Within HSE06 with independent particles, at long wavelengths, BST 50/50 (P4/mmm) (wavelength: 589) is found to have an independent-particle refractive index n(λ → ∞) from the HSE06 band structure of 2.20 and a static-limit birefringence Δn(0) at the HSE06 independent-particle level of 0.002. Experiment gives Ba0.5Sr0.5TiO3 (alloy, Pm-3m) a refractive index of 2.45 (film, at 470 nm, 298 K).

The (010) surface of InAlTe3 (Cc) was studied in r²SCAN, where its ionisation energy equals 5.34 eV.

Within r²SCAN, intermetallic Ce₂Ir₃Al₉ (Cmcm) is found to have a net magnetic moment μ of 0.00 μB per atom.

Ag₂BeSnTe₄ (silver beryllium tin telluride) (I4̄2m) was studied in r²SCAN, where its D_calc equals 5.84 g/cm³, its ΔE vs. competing phases equals 33 meV per atom and its atomisation energy per atom equals 2.94 eV/atom.